Computed values

When Sr₂NbSnO₆ in P4/m is calculated with PW91 (remark: doubtful), the mean density of states in a window of roughly ±0.2 eV centred on EF is 0.092 states/eV per atom.

We ran PET-MAD-S 1.6 (machine-learned potential) on MgPb₄Se₂Te₃ in I-4m2 and found that its volume is 39.8 Å^3/atom.

When KLiSnN2 in P-4m2 (+1% biaxial strain in the (100) plane) is calculated with GW (G0W0@PBEsol), the calculated minimum vertical band gap is 1.317 eV.

When rocksalt CsCl in Fm-3m (under uniaxial strain of +2% in the [110] direction, other dimensions fixed) is calculated with GGA-PBEsol, the E_strained − E_unstrained is 1.094 meV/atom and the uniaxial tensile stress (negative in compression) is 0.435 GPa.

We ran WC on ordered SnS₀.₅Se₀.₅ in P4/mmm (uniaxially strained by +1.6% along [100]) and found that its volume is 25.8 Å^3/atom.

When LaSi2 (tetragonal, I41/amd) is measured, the band gap is 0 eV (a metal, no gap). When LaSi₂ in I4/mmm is calculated with vdW-DF-cx, the calculated band gap is 0.00 eV.

We ran r2SCAN+D3(BJ)-ATM on a 2D form of TiSTe (at the lattice parameters of HfSTe) (remark: doubtful) and found that its IP is 5.17 eV.

We ran GGA-PBEsol on CuHg₃S₄ in Pmm2 and found that its d_max from S to its first coordination shell is 2.556 Å.

In experiments on Mg0.5Zn0.5O (alloy), the band gap is 4.5 eV (film, metastable solid solution). When ordered Mg₀.₅Zn₀.₅O in R3m is calculated with GW (G0W0@PBE), the calculated band gap is 3.43 eV.

Experimentally, Si3N4 (amorphous) has an electron mass of 0.5 m_e (film, approximate value). When β-Si₃N₄ in P6₃/m (uniaxially strained by +2.4% along [1-100]) is calculated with GGA-PBEsol, the average electron effective mass is 0.49 m_0.

When ordered Si₀.₅Sn₀.₅ in P-3m1 is calculated with GGA-PBE, the volume is 27.9 Å^3/atom.

We ran GGA-PBE on Ga₂AlSb₃ in Imm2 (under uniaxial strain of +3% in the [100] direction, other dimensions fixed) (remark: doubtful: the gap is so narrow that the bands may be crossed or inverted) and found that its calculated band gap is 0.02 eV.

We ran GGA-PBE on GaAlO₃ in Cm ((100)-plane biaxial strain: +1%) and found that its volume is 10.4 Å^3/atom.

When Sc₂BiRuO₆ in R3 is calculated with MACE-MPA-0 (machine-learned potential), the softest optical mode frequency at q = 0 (negative if unstable) is 109.0 1/cm.

We ran PET-OMAD-S (machine-learned potential) on Ni₂Cu₃Al₃ in C2/m ((010)-plane biaxial strain: +1.5%) and found that its E_strained − E_unstrained is 3.437 meV/atom and its mean in-plane stress σ∥ (positive = tensile) is 2.822 GPa.

When SrAgSCl in P4/nmm is calculated with WC, the average electron effective mass is 0.26 m_0.

When SnCu in P4/mmm (at the lattice parameters of AlCu) is calculated with GGA-PBE, the mean density of states in a window of roughly ±0.2 eV centred on EF is 0.325 states/eV per atom, the avg. Fermi velocity vF is 13.01 10⁵ m/s, the Hill-averaged shear modulus GH is 26.74 GPa, the E_VRH is 77.90 GPa, the stiffness matrix element C11 is 343.4 GPa and the stiffness matrix element C12 is 259.3 GPa.

When In2Ga2PAs2Sb in Pmm2 is calculated with GGA-PBEsol, the volume is 26.1 Å^3/atom.

We ran r²SCAN on a 2D form of ZrPtSe₂Te₂ (biaxially strained in plane by +3%) and found that its E_strained − E_unstrained is 16.88 meV/atom and its mean normal membrane stress (tension positive) is 2.067 N/m.

We ran GGA-PBE on a 2D form of GaSe and found that its IP is 5.84 eV.

We ran GGA-PBEsol on a 2D form of SnHfS₂Se₂ (remark: doubtful) and found that its work function Φ is 5.95 eV.

We ran GGA-PBE on HfZr2N3 in I4/mmm (+2% biaxial strain in the (100) plane, other dimensions held) and found that its mean density of states in a window of roughly ±0.2 eV centred on EF is 0.314 states/eV per atom.

We ran GLLB-SC on KTe in P-62m and found that its calculated band gap is 0.90 eV.

We ran HSE on MnSnTa₂O₈ in C2/m (AFM stacking of FM (001) layers) and found that its total magnetic moment per atom is 0.00 Bohr magnetons per atom.